## GeSc₂Te₄ (Cmme)
DFT-PBEsol results
energy difference ΔE with respect to the I-4m2 ordered configuration: 7.929 meV/atom

## In₃P₂Sb (C222)
DFT-PBEsol results
energy difference ΔE with respect to the I-4m2 ordered configuration: -1.094 meV/atom

## Cd₂HgTe₃ (C222₁)
DFT (LDA) results
remark: doubtful: it includes the strain energy of another functional's geometry
energy difference ΔE with respect to the I-4m2 ordered configuration: 0.337 meV/atom

## Hf₄CN₂ (Cmme)
DFT-PBE results
remark: doubtful: it includes the strain energy of another functional's geometry
energy difference ΔE with respect to the I-4m2 ordered configuration: 0.560 meV/atom

## TiMoN (Imma)
DFT-PBEsol results
energy difference ΔE with respect to the I-4m2 ordered configuration: -9.437 meV/atom

## Y₂ScInN₄ (I4/mmm)
DFT (LDA) results
remark: doubtful: it includes the strain energy of another functional's geometry
energy difference ΔE with respect to the I-4m2 ordered configuration: -0.931 meV/atom

## In₃Sb₂As (C222)
DFT-PBE results
energy difference ΔE with respect to the I-4m2 ordered configuration: -1.521 meV/atom

## InGa2N3 (C2221)
DFT-PBEsol results
energy difference ΔE with respect to the I-4m2 ordered configuration: -9.173 meV/atom

## ScGeSbTe₄ (Cccm)
MS2 results
energy difference ΔE with respect to the I-4m2 ordered configuration: 21.48 meV/atom

## SrAl₃Ga (Cmme)
PBE+D3(BJ) results
remark: doubtful: it includes the strain energy of another functional's geometry
energy difference ΔE with respect to the I-4m2 ordered configuration: -3.149 meV/atom

## InGa₂As₃ (C222)
DFT-PBEsol results
energy difference ΔE with respect to the I-4m2 ordered configuration: -0.685 meV/atom

## SnBi2Se4 (Cccm)
DFT (LDA) results
remark: doubtful: it includes the strain energy of another functional's geometry
energy difference ΔE with respect to the I-4m2 ordered configuration: -9.036 meV/atom

## Ti₃Pt₃Ge₂Si (C222)
HSE03 results
remark: doubtful: it includes the strain energy of another functional's geometry
energy difference ΔE with respect to the I-4m2 ordered configuration: -0.567 meV/atom

## KRbSeBr₆ (P4/nmm)
DFT-PBE results
energy difference ΔE with respect to the I-4m2 ordered configuration: -0.551 meV/atom

## Zn₃SeTe₂ (I-4m2), Imm2 ordered phase
DFT-PBEsol results
energy difference ΔE with respect to the I-4m2 ordered configuration: -0.019 meV/atom

## Hg₃SeTe₂ (C222)
WC results
energy difference ΔE with respect to the I-4m2 ordered configuration: -0.004 meV/atom

## SnBi₂Te₄ (Cccm)
DFT-PBE results
energy difference ΔE with respect to the I-4m2 ordered configuration: -5.378 meV/atom

## Al₃PAs₂ (C222₁)
DFT-HSE06 results
remark: doubtful: it includes the strain energy of another functional's geometry
energy difference ΔE with respect to the I-4m2 ordered configuration: -1.983 meV/atom

## Al₂BP₃ (C222₁), C2221 ordered phase
DFT-r2SCAN results
remark: doubtful: it includes the strain energy of another functional's geometry
energy difference ΔE with respect to the I-4m2 ordered configuration: -75.47 meV/atom

## HfSnS4 (I212121)
SCAN results
remark: doubtful: it includes the strain energy of another functional's geometry
energy difference ΔE with respect to the I-4m2 ordered configuration: -10.35 meV/atom

## FeNiB₂ (P2/c)
DFT (LDA) results
remark: doubtful: it includes the strain energy of another functional's geometry
energy difference ΔE with respect to the I-4m2 ordered configuration: -17.16 meV/atom

## Ga₃PSb₂ (C222)
DFT-PBE results
energy difference ΔE with respect to the I-4m2 ordered configuration: -7.727 meV/atom

## RbAgCuBr4 (P4/nmm)
r2SCAN+D3(BJ) results
remark: doubtful: it includes the strain energy of another functional's geometry
energy difference ΔE with respect to the I-4m2 ordered configuration: 29.37 meV/atom